CaAg2Ga2 in P4/nmm, (100) surface, 4.3 Å film
functional: hybrid DFT (HSE06)
remark: doubtful
electronic density of states near the Fermi level (within about 0.2 eV): 0.527 states/eV per atom

NiAg4Fe5 in Pmmm, #47
functional: DFT (PBEsol)
calculated density: 9.445 g cm⁻³
mean distance to the closest neighbouring atom: 2.557 Å
unit-cell parameter a: 2.640 Å
b: 3.847 Å
lattice parameter c: 13.32 Å
average nearest-neighbor distance around Ag (CN = 12): 2.692 Å